{"compound": "low-density a-InGaZnO4 (ρ = 4.75 g/cm³)", "system": "In atom (bonded to 5 O; 3.85 Å from the defect) at interstitial H (charge -1; as H on metal; nearest metals Ga at 1.5 Å, In at 3.0 Å, Ga at 3.2 Å, Ga at 3.4 Å and Ga at 3.5 Å)", "method": "HSE06 on r2SCAN geometries", "remark": "such values missed their lab check, which had only other elements; a learned potential made the glass; usually not the lowest form at this charge", "quadrupole coupling C_Q of ¹¹⁵In [MHz]": -257}